Calculated properties

CaGeN2 (R-3m) by r2SCAN -> rigidity modulus 92 GPa, Young's modulus 235 GPa
SmAuCd (P-62m) by r2SCAN -> rigidity modulus 25 GPa, Young's modulus 67 GPa
nisbite (nickel diantimonide) by r2SCAN -> rigidity modulus 49 GPa, Young's modulus 126 GPa
SrZnCo(PO4)2 (P-1) by r2SCAN+U -> rigidity modulus 43 GPa, Young's modulus 111 GPa